SrCuInS<sub>3</sub> (001) surface [No. 11], 8.1 Å thick
functional: TASK
calculated band gap: 1.40 eV